Calculated properties

1. Ga2AlNAs2 (space group I-4m2), +2% biaxial strain in the (001) plane: PBE+D4 computed band gap 0.15 eV
2. Cd2ZnS2Se (space group I-4m2): PBE0@PBE computed band gap 2.67 eV
3. Mo2ZrCN2 (space group P3m1): r2SCAN+SOC computed band gap 0.00 eV
4. InBN2 (space group P-4m2): B3LYP computed band gap 2.46 eV